reaction RuCp2* → Ru(cyclo[CCHCHCHCH])(Cp)* + H* on Al-terminated RuAl(100) precovered with 14.9 Al per nm², in-plane cell area 1.61 nm²
functional: optB88-vdW//rev-vdW-DF2
remark: the same calculation in rev-vdW-DF2 missed its lab check on clean surfaces' barriers; the layer is metastable; DFT didn't follow the whole path
E_a,app (from the gas-phase reactant): 0.23 eV

polar orthorhombic (space group No. 29) ZrO2 co-substituted with Al (6.25% of cation sites) and Si (3.12% of cation sites) plus compensating O-site vacancies (1.56% of O sites), 0 GPa, one Zr29Al2SiO63 quasirandom supercell, spatially uniform +P to −P switching, cross-plane oxygen motion through Pbcm
functional: PBEsol
remark: not checked against measurements; the polar phase is strongly distorted
polarisation switching barrier: 142.1 meV per formula unit
energy difference between the reversed and initial states at fixed dopant positions: 16.8 meV per formula unit
P_sp (half the switching charge along c): 81.8 μC cm⁻²